DFT results

Rh6CuNiAl4 (I4/mmm) | PBEsol | magnetic moment: 0.12 μB/atom
HfTa2Al2, (100)-oriented film, roughly 11 angstroms thick, using the ordered phase's crystallographic axes, outermost aluminum atoms replaced by indium | PBEsol | electronic density of states near the Fermi level (within about 0.2 eV): 0.952 states/eV per atom
RbBeF3 (001) (P212121), 12.5 Å thick | r2SCAN | γ_surf: 0.16 J/m^2
Ni2GeO4 (Fd-3m), Nb substituting for Ge, 1 in 4 | rSCAN | total spin magnetic moment of the cell: 15 μ_B | maximum spin magnetic moment on a single atom: 1.623 μ_B
KGdS2 (R-3m) | r2SCAN | ΔHf: -2.17 eV atom⁻¹
In2Ga4As3Sb3 (10-10) (P31m), 6.4 Å thick | HSE06 | computed bandgap: 1.17 eV
RuFeRhGa (110) (F-43m), 6.3 Å thick | PBEsol | γ_surf: 2.35 J/m^2
BiSbS2I2 (Pmn21), atomically thin sheet, 1-layer | PET-OMat-S+D3(BJ) (machine-learned potential) | cleaving energy: 0.43 J/m^2